Compound	Symmetry	Functional	Volume [Å³/atom]
Fe3MoN4	Pm-3m	r2SCAN meta-GGA	9
Nb$_{5}$AuGaB	No. 69	DFT (PBE)	16
Co2O(PO4)	I41/amd	r2SCAN+U	11
NbMn	No. 221	r2SCAN meta-GGA	14
CoHf$_{3}$Te$_{6}$	No. 148	r2SCAN meta-GGA	27
BaRh2P2	I4/mmm	r2SCAN meta-GGA	20
KAu$_{3}$(CN)$_{4}$	No. 166	DFT (PBEsol)	20
BaSrScOsO$_{6}$	No. 216	r2SCAN meta-GGA	13